Calculated properties

DFT (r2SCAN) predicts that ThGeSiN4 (I-4) has a calculated density of 6.86 g/cm^3, a ΔE vs. competing phases of 71 meV atom⁻¹ and a crystal binding energy relative to isolated atoms of 5.83 eV atom⁻¹.